First-principles data

When CoAu3AgCd3 intermetallic in P4mm, No. 99 is calculated with WC, the calculated bandgap is 0.00 eV.